{"compound": "Sr2FeTeO6", "space_group": "P-1, triclinic", "method": "r2SCAN+U", "magnetic moment [μ_B/atom]": 0.00}
{"compound": "SrCrAmNbO6", "space_group": "F-43m, cubic", "method": "r2SCAN+U", "magnetic moment [μ_B/atom]": 0.40}
{"compound": "Sc12Co6Ag", "space_group": "Im-3, cubic", "method": "r²SCAN", "magnetic moment [μ_B/atom]": 0.06}
{"compound": "BaMgIrGa2", "space_group": "P4/mmm, tetragonal", "method": "r²SCAN", "magnetic moment [μ_B/atom]": 0.09}